Calculations on SrCuScTeS2 in Cmcm with r2SCAN + SOC yield a spin splitting ΔE_VB of 0.00 meV, a valence-band spin-splitting strength α_v of 0.00 eV Å, a SOC-induced conduction-band spin splitting of 0.00 meV and a spin-splitting coefficient α_CB of 0.00 eV Å.
Calculations on Cu3P4S3Br3 in Pnma with r2SCAN + SOC yield a spin splitting ΔE_VB of 0.00 meV, a valence-band spin-splitting strength α_v of 0.00 eV Å, a SOC-induced conduction-band spin splitting of 0.00 meV and a spin-splitting coefficient α_CB of 0.00 eV Å.
Calculations on Ba3Ca2(PO4)3F in P63/m with r2SCAN + SOC yield a spin splitting ΔE_VB of 0.00 meV, a valence-band spin-splitting strength α_v of 0.00 eV Å, a SOC-induced conduction-band spin splitting of 0.00 meV and a spin-splitting coefficient α_CB of 0.00 eV Å.
Calculations on Na3LiWO5 in P-1 with r2SCAN + SOC yield a spin splitting ΔE_VB of 0.00 meV, a valence-band spin-splitting strength α_v of 0.00 eV Å, a SOC-induced conduction-band spin splitting of 0.00 meV and a spin-splitting coefficient α_CB of 0.00 eV Å.
Calculations on K5AsS4Br2 in Amm2 with r2SCAN + SOC yield a spin splitting ΔE_VB of 4 meV and a SOC-induced conduction-band spin splitting of 0.00 meV.
Calculations on Mg(ClO2)2·6H2O in P42/nmc with r2SCAN + SOC yield a spin splitting ΔE_VB of 0.00 meV, a valence-band spin-splitting strength α_v of 0.00 eV Å, a SOC-induced conduction-band spin splitting of 0.00 meV and a spin-splitting coefficient α_CB of 0.00 eV Å.
With r2SCAN + SOC, we obtain for ordered Na0.5Li0.5NbO2 in P-3m1 a spin splitting ΔE_VB of 0.00 meV, a valence-band spin-splitting strength α_v of 0.00 eV Å, a SOC-induced conduction-band spin splitting of 0.00 meV and a spin-splitting coefficient α_CB of 0.00 eV Å.
With r2SCAN + SOC, we obtain for magnesium cyanamide in R-3m a spin splitting ΔE_VB of 0.00 meV, a valence-band spin-splitting strength α_v of 0.00 eV Å, a SOC-induced conduction-band spin splitting of 0.00 meV and a spin-splitting coefficient α_CB of 0.00 eV Å.